Simulation summary

Task: estimate the DFT (r2SCAN) result for Ti substituting for Al at the Σ9 (221)[1-10] symmetric tilt grain boundary in CsCl-type RuAl (1.25 solute atoms per nm²) (remark: the solute's site lies off the boundary plane).
Answer: d_min(Ti-Ru) 2.51 Å, d_min(Ti-Al) 2.92 Å, Bader charge on the titanium solute 1.49 e and dilation normal to the GB plane relative to the clean GB 0.01 Å